Calculated properties

Q: What does r2SCAN meta-GGA give for hexagonal RbAc2Ag5Sn(0001) surface (P-6m2) (same facet, different termination)?
A: The surface energy is 0.37 J/m2.

Task: estimate the r2SCAN meta-GGA result for the (110) surface of Ti5SiSb2 (I4/mcm).
Answer: surface energy 1.64 J/m2